## MgLaPd2Zn intermetallic (I-4m2), neutral magnesium-on-zinc antisite defect, 25-atom cell, from the pure elements
MACE-MPA-0 (machine-learned potential) results
energy of formation: 0.02 eV

## InAlCl6 (indium aluminum chloride), selenium on the chlorine site in a sheet, 1 in 24
HISS results
remark: doubtful
EA: 5.49 eV

## NaInSi2O6 pyroxene (001) surface, 5.1 Å film
vdW-DF2 results
VBM depth below vacuum: 6.12 eV

## cinnabar-phase CdTe, lead on the cadmium site, 1 in 12
r2SCAN results
calculated maximum gap around the Fermi energy: 0.787 eV
calculated HOMO-LUMO gap: 0.787 eV
measured: undoped CdTe (F-43m): band gap 1.45 eV (bulk)

## Mg7In intermetallic (C2/m), neutral interstitial indium, 32-atom cell, Mg-rich
r2SCAN results
energy of formation: 1.76 eV

## Cu3PS4 (P-43m)
SOGGA11 results
density of electronic states g(E) within roughly 0.4 eV on either side of the Fermi level: 0.232 states/eV per atom

## MgZn3O4 (magnesium zinc oxide) (C2/m), (100) facet, 11.0 Å film
HSEsol results
VBM depth below vacuum: 6.88 eV

## Mg8SiSn3 (Pm-3m), bismuth on the tin site, 1 in 6
r2SCAN results
a-axis length: 6.678 Å
avg. dopant–NN distance (8 neighbors): 3.019 Å
relative change in mean atomic volume: 0.991 %